First-principles data

Q: What does GGA-PBEsol give for Os solute substituting for Pt at the 60° dislocation with Burgers vector 1/2⟨110⟩ in Pt (platinum) (Fm-3m) (b = 1/2⟨110⟩, line direction ⟨110⟩, slip plane (111), defect spacing of 8.3 Å along the line)?
A: The shortest interatomic distance to Os in the bulk crystal is 2.73 Å and the Löwdin atomic charge on Os (bulk) is 0.18 e.